Calculated properties

Formula	System	Functional	Remark	E_t − E_v (+2/0), a-Si₃N₄ [eV]	Depth of the (+2/0) defect level below the conduction band edge of amorphous Si₃N₄ [eV]	E_t − E_v (+2/0), a-SiO₂ [eV]	Depth of the (+2/0) defect level below the conduction band edge of amorphous SiO₂ [eV]	E_t − E_v (+1/0), a-Si₃N₄ [eV]	Depth of the (+1/0) defect level below the conduction band edge of amorphous Si₃N₄ [eV]
O vacancy near the interface of SiO2 on Si3N4 (model 2)	a-SiO₂ side, 4.2 Å from interface 1, site with 2 Si nearest neighbors	DFT-HSE06	one site in one model; one charge is only metastable; this method missed its lab check	-0.52	4.96	2.18	5.29	-2.25	6.70